When the S_{C}–S_{C} complex in cubic C in Fd-3m (charge 0, atom: C with 4 C at 1.54 to 1.59 Å, 2.5 Å from the defect) is calculated with PBEsol ΔSCF on r2SCAN geometries (remark: such values missed their lab check; one k-point can split like atoms by about 0.3 eV), the core-level C 1s binding-energy shift (relative to the perfect crystal) is 0.11 eV.
We ran r2SCAN ΔSCF on r2SCAN+rVV10 geometries on a C atom (in a molecule with no bond to the surface; bonded to 2 H and 2 C; one of 2 alike) of intact adsorbed Ru(EtCp)2 on Ru(0001) fully covered with fcc-site H (0.99 nm⁻² coverage) (remark: not checked against measurements) and found that its core-level C 1s binding-energy shift (relative to C bonded to 2 H and 2 C in gaseous Ru(EtCp)2, after adding the adsorbate-free surface's work function) is -1.01 eV, its initial-state part of the C 1s shift (relative to C bonded to 2 H and 2 C in gaseous Ru(EtCp)2, after adding the adsorbate-free surface's work function) is 0.28 eV and its final-state (screening) part of the C 1s shift (relative to C bonded to 2 H and 2 C in gaseous Ru(EtCp)2, after adding the adsorbate-free surface's work function) is -1.29 eV.